Simulation summary

[DFT (r2SCAN)] Ti2CSi MAX phase, (0001) biaxial strain, ε_∥ = +1.5%, ε_⊥ = 0: mean density of states in a window of roughly ±0.2 eV centred on E_F = 0.387 states/eV per atom, energy relative to the unstrained structure = 7.107 meV/atom, avg. in-plane stress (+ = tension) = 5.620 GPa
[DFT-PBEsol] LiNbO3-type ZnGeO3 (R3c), +3.6% shear strain between [1-100] and [11-20] (remark: without LO-TO splitting): top zone-centre optical mode = 717 1/cm